DFT results

[r2SCAN molecular dynamics] reconstructed amorphous InGaZnO4 with OH, then OH replaced by Cl at 3.4 per nm², recoil ejection of Zn from the surface, kick along the outward normal to the Zn atom, which has 3 Zn-O and 1 Zn-Cl bonds to the surface and lies 1.79 Å below the highest atom, 1.16 nm² cell at 0 K, one trajectory after a recoil of 14.59 eV, the departing fragment being the kicked atoms with any ligands that hung on them, less any that have broken away (remark: a learned potential made the glass): rise of the departing fragment (at 192.41 fs) = 6.52 Å